Calculations on CH$_{2}$CH(CH$_{2}$)O* dissociation to CH$_{2}$CH(CH)O* + H* at the (111) surface of platinum with optB88-vdW//rev-vdW-DF2 (remark: the same calculation in rev-vdW-DF2 missed its lab check) yield a transition-state energy relative to the adsorbed reactant of 1.16 eV.